Crystal	Space group	Theory	Result
InCo5S8	C2/m	MACE-MPA-0 (machine-learned potential)	shear modulus (Hill average) 35.56 GPa; Young's modulus (Hill average) 92.75 GPa; Poisson's ratio (Hill average) 0.304; longitudinal speed of sound in a polycrystal 5.010 km/s; transverse speed of sound in a polycrystal 2.658 km/s; elastic Debye temperature 353.2 K
AlSc2YN4	Pmmm	PET-OMat-S (machine-learned potential)	shear modulus (Hill average) 128.0 GPa; Young's modulus (Hill average) 313.7 GPa; Poisson's ratio (Hill average) 0.225; longitudinal speed of sound in a polycrystal 8.798 km/s; transverse speed of sound in a polycrystal 5.239 km/s; elastic Debye temperature 761.6 K
SnGeSc4S8	R3m	PET-MAD-S 1.6 (machine-learned potential)	shear modulus (Hill average) 18.35 GPa; Young's modulus (Hill average) 50.10 GPa; elastic constant C11 96.83 GPa; elastic constant C12 46.59 GPa; elastic constant C13 44.04 GPa; elastic constant C33 96.16 GPa
AuPt2Sr6	P-31m	PET-MAD-S 1.6 (machine-learned potential)	shear modulus (Hill average) 12.51 GPa; Young's modulus (Hill average) 32.55 GPa; elastic constant C11 43.83 GPa; elastic constant C12 19.86 GPa; elastic constant C13 19.45 GPa; elastic constant C33 40.68 GPa
Hf2FeSi2	Immm	SevenNet-0 (machine-learned potential)	shear modulus (Hill average) 62.47 GPa; Young's modulus (Hill average) 166.6 GPa; Poisson's ratio (Hill average) 0.334; longitudinal speed of sound in a polycrystal 5.015 km/s; transverse speed of sound in a polycrystal 2.505 km/s; elastic Debye temperature 334.5 K
Cd2Pb8Se3STe6	Pm	PET-OMAD-S (machine-learned potential)	shear modulus (Hill average) 7.95 GPa; Young's modulus (Hill average) 21.72 GPa; Poisson's ratio (Hill average) 0.366; longitudinal speed of sound in a polycrystal 2.249 km/s; transverse speed of sound in a polycrystal 1.034 km/s; elastic Debye temperature 108.6 K
SnTe3	P4/mmm	MACE-MPA-0 (machine-learned potential)	shear modulus (Hill average) 14.50 GPa; Young's modulus (Hill average) 38.52 GPa; elastic constant C11 57.63 GPa; elastic constant C12 47.13 GPa; elastic constant C13 7.48 GPa; elastic constant C33 96.19 GPa
AlGa2In2Sb5	C2	PET-OMat-S+D3(BJ) (machine-learned potential)	shear modulus (Hill average) 22.88 GPa; Young's modulus (Hill average) 58.91 GPa; highest zone-centre vibration of the computed cell 313.9 cm⁻¹; energy relative to the I-4m2 order -1.598 meV/atom; Poisson's ratio (Hill average) 0.287; Vickers hardness (empirical estimate) 3.455 GPa
ZnCu2RuSc4	R-3m	MACE-MPA-0 (machine-learned potential)	shear modulus (Hill average) 46.07 GPa; Young's modulus (Hill average) 118.0 GPa; elastic constant C11 149.7 GPa; elastic constant C12 62.23 GPa; elastic constant C13 53.71 GPa; elastic constant C33 170.1 GPa
SnGeSi4	Cm	PET-OMAD-S (machine-learned potential)	shear modulus (Hill average) 37.84 GPa; Young's modulus (Hill average) 96.69 GPa; Poisson's ratio (Hill average) 0.278; Vickers hardness (empirical estimate) 5.713 GPa; longitudinal speed of sound in a polycrystal 5.733 km/s; transverse speed of sound in a polycrystal 3.180 km/s
Ga2Al2Sc3N7	R3m	MACE-MPA-0 (machine-learned potential)	shear modulus (Hill average) 114.9 GPa; Young's modulus (Hill average) 293.7 GPa; elastic constant C11 426.0 GPa; elastic constant C12 150.0 GPa; elastic constant C13 93.79 GPa; elastic constant C33 455.7 GPa
Ba2CuO2F	R-3m	DFT (PBEsol)	shear modulus (Hill average) 13.43 GPa; Young's modulus (Hill average) 36.97 GPa; elastic constant C11 81.61 GPa; elastic constant C12 53.88 GPa; elastic constant C13 38.52 GPa